formula; space group; system; method; remark; result
C8H6S2; P21/c; -0.75% uniaxial strain along [001]; rVV10; -; "harmonic average of the effective mass of holes over crystal directions 4.064 m0; E_strain -0.023 meV per atom; applied uniaxial stress (σ > 0 for tension) 0.022 GPa"
Ba3MgTa2O9; P-3m1; -; MS2; doubtful; harmonic average of the effective mass of holes over crystal directions 1.291 m0
Ag4CdHgSn2S4Se4; P1; at 3 GPa; DFT (PBEsol); -; harmonic average of the effective mass of holes over crystal directions 0.260 m0
O3-NaCoO2; -; uniaxial strain ε = -0.5% along [1-100]; GLLB-SC; doubtful; harmonic average of the effective mass of holes over crystal directions 3.889 m0
SrTl2Se2O8; R-3m; -; DFT (PBEsol); doubtful; harmonic average of the effective mass of holes over crystal directions 2.524 m0
C4H8N10O8; P-1; pressurized to 4.5 GPa; TASK; doubtful; harmonic average of the effective mass of holes over crystal directions 3.658 m0
PbZnS2; I-42d; -; DFT (r2SCAN); -; harmonic average of the effective mass of holes over crystal directions 0.860 m0
Cd3Mg3S2Se4; P3m1; -3% uniaxial strain along [11-20]; DFT (r2SCAN); -; "harmonic average of the effective mass of holes over crystal directions 0.514 m0; E_strain 3.832 meV per atom; applied uniaxial stress (σ > 0 for tension) -1.508 GPa"
cristobalite-type GeO2; P41212; -; AK13; -; harmonic average of the effective mass of holes over crystal directions 3.550 m0
Ga2Te5; I4/m; +1% uniaxial strain along [100]; hybrid DFT (HSE06); doubtful; harmonic average of the effective mass of holes over crystal directions 0.472 m0
C6H6O4; P21; -; EV93; doubtful; harmonic average of the effective mass of holes over crystal directions 5.355 m0
GaAlP2; P3m1; (0001) in-plane biaxial strain of -1%; GLLB-SC; -; harmonic average of the effective mass of holes over crystal directions 0.368 m0